Calculated properties

HSE06 predicts that the Cd2BeO3(1 1 0) surface [Cmc21] (O-terminated, with CdBeO beneath, from the bulk band edges) has an electron affinity of 4.83 eV. r²SCAN gives the (1 0 0) surface plane of zavaritskite (BiOF) (BiOF-terminated, with BiOF beneath, from the bulk band edges) an electron affinity of 1.91 eV. r²SCAN predicts that the (10-11) surface of In2S3 [R-3c] (ending in S over In, from the bulk band edges) has an electron affinity of 5.85 eV. HSE06 predicts that the ZnAl2S4(1 1 0) surface [I-4] (terminated by half a plane of AlS2, with ZnAlS2 beneath, from the bulk band edges) has an electron affinity of 3.71 eV. r²SCAN gives the LaNiBi(1 1 1) surface [F-43m] (La-terminated, with Ni beneath, from the bulk band edges) an electron affinity of 2.04 eV. r2SCAN+rVV10 predicts that the (011) surface of HgC4N3H5Cl2 [P21/m] (ending in H (out of NH2) over HCl (out of HCl2), 2 C (out of C3N), HgCNH (out of HgC2N2H2), CN (out of C3N), 2 Cl (out of HCl2), NH (out of NH2) and H, from the bulk band edges) has an electron affinity of 3.01 eV. r²SCAN predicts that the AgPdRhO4(0 0 1) surface [Imma] (terminated by half a plane of Ag, with 2 O beneath, from the bulk band edges) has an electron affinity of 4.49 eV. r²SCAN predicts that the (110) surface of MgSO4 [Pnma] (ending in O over O, from the bulk band edges) has an electron affinity of 2.00 eV. r²SCAN predicts that the Ca5Te3O14(1 1 0) surface [Cmce] (O-terminated, with O and 2 O beneath, from the bulk band edges) has an electron affinity of 5.43 eV. r²SCAN predicts that the (100) surface of DyAgSe2 [I41md] (ending in DyAgSe2 over DyAgSe2, from the bulk band edges) (remark: 4f levels left out) has an electron affinity of 3.20 eV. r2SCAN+U gives the ZrVO4(0 1 0) surface [P2/c] (terminated by 2 O, with Zr beneath, from the bulk band edges) an electron affinity of 5.05 eV. r2SCAN+U predicts that the Ni2SiO4 olivine(0 1 0) surface (terminated by half a plane of Ni, with O beneath, from the bulk band edges) has an electron affinity of 2.97 eV. HSE06 predicts that the La3ONSe2(0 1 0) surface [C2/m] (La3ONSe2-terminated, with La3ONSe2 beneath, from the bulk band edges) has an electron affinity of 1.99 eV. r²SCAN predicts that the (100) surface of Ba2TmNbO6 [Fm-3m] (ending in O over 2 Ba, from the bulk band edges) (remark: 4f levels left out) has an electron affinity of 0.69 eV. HSE06 gives the TlCuHfS3(0 2 1) surface [Cmcm] (S-terminated, with Hf beneath, from the bulk band edges) an electron affinity of 4.11 eV. r²SCAN gives the half-Heusler ScPtSb(1 0 0) surface (ScSb-terminated, with Pt beneath, from the bulk band edges) an electron affinity of 2.99 eV. r²SCAN predicts that the La2SnO2S3(0 1 1) surface [Pnma] (La-terminated, with S beneath, from the bulk band edges) has an electron affinity of 2.97 eV. HSE06 gives the La3Gd5O12(0 1 1) surface [I212121] (GdO2-terminated, with LaGdO2 beneath, from the bulk band edges) an electron affinity of 0.18 eV. HSE06 predicts that the (001) surface of BaLaAgSe3 [Cmcm] (ending in half a plane of BaAgSe over Se, from the bulk band edges) has an electron affinity of 2.95 eV. r2SCAN+rVV10 gives the C2H4LiO5P(0 1 0) surface [P21/c] (H-terminated, with Li beneath, from the bulk band edges) an electron affinity of 1.48 eV. r²SCAN gives the double perovskite Sr2TmSbO6(1 0 -1) surface (O-terminated, with O and O beneath, from the bulk band edges) (remark: 4f levels left out) an electron affinity of 1.78 eV. r2SCAN+rVV10 gives the (10-1) surface of BaSrTiSe4 [P21/m] (ending in Sr over Se, from the bulk band edges) an electron affinity of 2.65 eV. HSE06 predicts that the (001) surface of IrSb2 [P21/c] (ending in Sb over Sb and Ir, from the bulk band edges) has an electron affinity of 4.01 eV. HSE06 gives the (010) surface of Na3VOS3 [Cmc21] (ending in Na3S3 over VO, from the bulk band edges) an electron affinity of 3.09 eV. HSE06 gives the anti-Ruddlesden-Popper Ca4P2O(1 0 3) surface (terminated by half a plane of Ca, with P beneath, from the bulk band edges) an electron affinity of 0.26 eV. r2SCAN+rVV10 gives the r-BS(0001) surface [R-3m] (S-terminated, with B beneath, from the bulk band edges) an electron affinity of 3.01 eV. r²SCAN predicts that the LaZnPO(1 0 0) surface [P4/nmm] (LaZnPO-terminated, with LaZnPO beneath, from the bulk band edges) has an electron affinity of 3.03 eV. HSE06 gives the Ag2MgTiSe4(0 0 1) surface [I-4] (terminated by half a plane of AgMg, with 2 Se beneath, from the bulk band edges) an electron affinity of 4.89 eV. HSE06 predicts that the MgNi2O4(1 0 1) surface [I41/a] (terminated by 2 O, with Mg beneath, from the bulk band edges) has an electron affinity of 5.07 eV. r²SCAN predicts that the Bi2Al4O9(0 2 1) surface [Pbam] (O-terminated, with AlO beneath, from the bulk band edges) has an electron affinity of 3.15 eV. r2SCAN+U predicts that the BiCr3(BO3)4(11-23) surface [R32] (terminated by O (out of BO), with half a plane of B, Bi, half a plane of O, O, O (out of 3 O), half a plane of Cr, BO, 2 O, half a plane of O and Cr beneath, from the bulk band edges) has an electron affinity of 2.80 eV. HSE06 gives the Ca2CuO3(1 1 0) surface [Immm] (O-terminated, with Ca2CuO2 beneath, from the bulk band edges) an electron affinity of 2.59 eV.